When a complex of an interstitial N atom and Ti at the Si position in 4H-silicon carbide (lowest-energy structure taken separately for each charge) is calculated with HSE06 (remark: not checked against measurements), the V_rel (q = -1, E_F = VBM) is 16.6 Å3, the trace of the relaxation volume tensor for q = -1, E_F at the CBM is 16.2 Å3, the sensitivity of the defect formation energy to biaxial tensile strain in the (001) plane, charge state -1, electron chemical potential at the VBM is -241 meV/%, the rate of change of the formation energy with uniaxial-stress tensile strain along [100], q = -1, Fermi energy at the valence band edge, lowest value over orientations is -122 meV/% and the upper limit over orientations of the formation energy vs. tensile strain slope, uniaxial stress along [100], charge -1, Fermi energy at the valence band edge is -42 meV/%.

We ran HSE06 on a complex of La at the Hf position and C at the O position in ordered Hf0.5Zr0.5O2 in Pc (alloy with ordered site occupancies, energetically preferred defect structure taken separately for each charge) (remark: not checked against measurements) and found that its V_rel (q = +1, E_F = VBM) is 17.2 Å3, its trace of the relaxation volume tensor for q = +1, E_F at the CBM is 18.9 Å3, its sensitivity of the defect formation energy to biaxial tensile strain in the (001) plane, charge state +1, electron chemical potential at the VBM is -419 meV/% and its formation energy strain slope, uniaxial tension ∥ [100], q = +1, E_F − E_VBM = 0 is -253 meV/%.

When Sc at the Sn position in rutile stannic oxide in P4_2/mnm (lowest-energy structure taken separately for each charge) is calculated with HSEsol (remark: not checked against measurements), the V_rel (q = +1, E_F = VBM) is 3.8 Å3 and the trace of the relaxation volume tensor for q = +1, E_F at the CBM is 12.4 Å3.

We ran HSE06 on a complex of an interstitial H atom and substitutional Pd in c-silicon (lowest-energy structure taken separately for each charge) and found that its V_rel (q = +1, E_F = VBM) is 0.9 Å3, its trace of the relaxation volume tensor for q = +1, E_F at the CBM is -1.9 Å3, its lower bound over defect orientations of the formation energy change per unit tensile biaxial strain in the (001) plane, charge +1, Fermi level at VBM is -100 meV/%, its maximum dE_f/dε over defect orientations for biaxial tensile strain in the (001) plane, q = +1, E_F at the VBM is 39 meV/%, its rate of change of the formation energy with uniaxial-stress tensile strain along [110], q = +1, Fermi energy at the valence band edge, lowest value over orientations is -135 meV/% and its upper limit over orientations of the formation energy vs. tensile strain slope, uniaxial stress along [110], charge +1, Fermi energy at the valence band edge is 41 meV/%.

When interstitial Ar in TiSi2 in Fddd (most stable site, Ar takes a site of Si and pushes that atom out, Ar next to 5 Ti and 10 Si, host Si displaced off the lattice sites) is calculated with r2SCAN (remark: rough, from a coarse k-mesh), the defect relaxation volume is 28.2 Å3.

We ran HSE06 on Co at the Al position in rhombohedral LAO (lowest-energy structure taken separately for each charge) (remark: rough, as the host's stress is far from linear; not checked against measurements) and found that its V_rel (q = -1, E_F = VBM) is 9.2 Å3 and its trace of the relaxation volume tensor for q = -1, E_F at the CBM is 10.7 Å3.

We ran r2SCAN on an interstitial Ni atom in bixbyite indium(III) oxide in Ia-3 (in the energetically most favorable arrangement on its migration route) (remark: not checked against measurements) and found that its V_rel (q = +2, E_F = VBM) is 6.8 Å3 and its trace of the relaxation volume tensor for q = +2, E_F at the CBM is 17.6 Å3.

When Al on Si's site next to Al on Si's site in β-Si3N4 in P63/m (in its lowest form at each charge) is calculated with r2SCAN (remark: not checked against measurements), the V_rel (q = -1, E_F = VBM) is 9.5 Å3 and the trace of the relaxation volume tensor for q = -1, E_F at the CBM is 7.2 Å3.

When a complex of a vacant Ga site and Sc at the Ga position in ZB gallium(III) arsenide (in the energetically most favorable arrangement on its migration route) is calculated with HSE06 (remark: a rival form or path lies close; the same calculation in r2SCAN missed its lab check), the V_rel (q = -3, E_F = VBM) is -3.0 Å3 and the trace of the relaxation volume tensor for q = -3, E_F at the CBM is -59.2 Å3.

When a complex of Zr at the Si position and As at the Si position in quartz (silicon dioxide) in P3_221 (lowest-energy structure taken separately for each charge) is calculated with r2SCAN (remark: not checked against measurements), the V_rel (q = +1, E_F = VBM) is 17.0 Å3, the trace of the relaxation volume tensor for q = +1, E_F at the CBM is 31.9 Å3, the sensitivity of the defect formation energy to biaxial tensile strain in the (001) plane, charge state +1, electron chemical potential at the VBM is -61 meV/%, the rate of change of the formation energy with uniaxial-stress tensile strain along [100], q = +1, Fermi energy at the valence band edge, lowest value over orientations is -62 meV/% and the upper limit over orientations of the formation energy vs. tensile strain slope, uniaxial stress along [100], charge +1, Fermi energy at the valence band edge is 43 meV/%.

When Fe at the Hf position in zircon-type hafnium orthosilicate (lowest-energy structure taken separately for each charge) is calculated with r2SCAN (remark: the spin is unsure; not checked against measurements), the Ω_rel at q = 0 is -2.7 Å3.

We ran DD-r²SCAN on a complex of Y at the La position and Y at the La position in A-lanthana (lowest-energy structure taken separately for each charge) (remark: not checked against measurements) and found that its Ω_rel at q = 0 is -14.3 Å3, its biaxial strain coefficient of the formation energy, (001) plane, tensile strain positive, charge state q = 0 is 152 meV/%, its rate of change of the formation energy with uniaxial-stress tensile strain along [100], q = 0, lowest value over orientations is 29 meV/% and its rate of change of the formation energy with uniaxial-stress tensile strain along [100], q = 0, highest value over orientations is 30 meV/%.